First-principles data

crystal & symmetry & functional & result \\
\hline
BiSnNi2 & P3m1 & optB88-vdW & density of states within about 0.4 eV of the Fermi level 0.561 states/eV per atom \\
Ni9Fe2Cr & P4/mmm & PBEsol & density of states within about 0.4 eV of the Fermi level 1.023 states/eV per atom; spin polarisation near the Fermi level -12.06 %; shear modulus (Hill average) 113.3 GPa; Young's modulus (Hill average) 291.5 GPa; elastic constant C11 322.8 GPa; elastic constant C12 179.4 GPa \\